First-principles data

| Crystal | Space group | Case | Theory | Result | observed |
|---|---|---|---|---|---|
| Ni2PdPtSi4 | Pm | -1% biaxial strain in the (001) plane | GGA-PBE | lattice parameter along the a axis 5.357 Å; lattice parameter b 3.438 Å; c-axis lattice parameter 5.937 Å; density 8.066 g cm⁻³; average nearest-neighbor distance ⟨dNN⟩ 2.358 Å; shortest Pd–neighbor distance in the first coordination shell 2.349 Å | - |
| Zn2Sn3MgO6 | Pm | - | PBE+D3(BJ) | lattice parameter along the a axis 4.973 Å; lattice parameter b 3.334 Å; c-axis lattice parameter 11.34 Å; density 5.367 g cm⁻³; average nearest-neighbor distance ⟨dNN⟩ 2.033 Å; β angle of the conventional unit cell 92.64 deg | - |
| Mn3Mg2LiO8 | R3m | -3.6% biaxial strain in the (0001) plane | GGA-PBEsol | lattice parameter along the a axis 5.522 Å; c-axis lattice parameter 14.87 Å; density 4.419 g cm⁻³; average nearest-neighbor distance ⟨dNN⟩ 1.891 Å; shortest Mn–neighbor distance in the first coordination shell 1.875 Å; longest Mn–X distance (X = first-shell neighbor) 1.926 Å | - |
| FeK2RbF5 | P4/mbm | - | PBE+U | lattice parameter along the a axis 7.309 Å; c-axis lattice parameter 6.404 Å | - |
| Fe6Cr6C | Fd-3m | - | GGA-PBE | lattice parameter along the a axis 10.40 Å | - |
| Ti3NbC2Si2 | Pmm2 | +1% biaxial strain in the (010) plane | GGA-PBEsol | lattice parameter along the a axis 2.985 Å; lattice parameter b 5.620 Å; c-axis lattice parameter 6.533 Å; density 4.797 g cm⁻³; average nearest-neighbor distance ⟨dNN⟩ 2.272 Å; strain perpendicular to the (010) plane -0.438 % | - |
| CuPbO2 | P4/nmm | +1.6% biaxial strain in the (001) plane | rev-vdW-DF2 | lattice parameter along the a axis 3.924 Å; c-axis lattice parameter 8.418 Å; density 7.758 g cm⁻³; average nearest-neighbor distance ⟨dNN⟩ 2.077 Å; shortest Pb–neighbor distance in the first coordination shell 2.330 Å; longest Pb–X distance (X = first-shell neighbor) 2.330 Å | - |
| In3As2Sb | I-4m2 | - | GGA-PBEsol | lattice parameter along the a axis 4.426 Å; c-axis lattice parameter 18.57 Å; density 5.624 g cm⁻³; average nearest-neighbor distance ⟨dNN⟩ 2.681 Å | - |
| ordered PdSi0.25Ge0.75 | Pm | at 5 GPa | r²SCAN | lattice parameter along the a axis 5.706 Å; lattice parameter b 3.462 Å; c-axis lattice parameter 6.200 Å; density 9.106 g cm⁻³; average nearest-neighbor distance ⟨dNN⟩ 2.465 Å; shortest Ge–neighbor distance in the first coordination shell 2.482 Å | - |
| tetragonal BaTiO3 | P4mm | - | GGA-PBEsol | lattice parameter along the a axis 3.957 Å; c-axis lattice parameter 4.053 Å; density 6.102 g cm⁻³; average nearest-neighbor distance ⟨dNN⟩ 2.084 Å; shortest Ti–neighbor distance in the first coordination shell 1.837 Å; longest Ti–X distance (X = first-shell neighbor) 2.216 Å | a = 4, c = 4.03 Å (tetragonal perovskite (E2_1)), density = 5.9 g/cm³ |
| AuCu3-type In3Sc | - | -1.5% biaxial strain in the (111) plane | r²SCAN | lattice parameter along the a axis 4.472 Å; density 7.236 g cm⁻³; average nearest-neighbor distance ⟨dNN⟩ 3.132 Å; shortest In–neighbor distance in the first coordination shell 3.132 Å; longest In–X distance (X = first-shell neighbor) 3.191 Å; strain perpendicular to the (111) plane 1.253 % | unstrained In3Sc (Cu3Au type, Pm-3m): a = 4.477 Å |
| BiSb3SeTe5 | Imm2 | - | GGA-PBEsol | lattice parameter along the a axis 4.368 Å; lattice parameter b 6.247 Å; c-axis lattice parameter 22.12 Å; density 7.104 g cm⁻³; average nearest-neighbor distance ⟨dNN⟩ 3.057 Å; shortest Bi–neighbor distance in the first coordination shell 3.123 Å | - |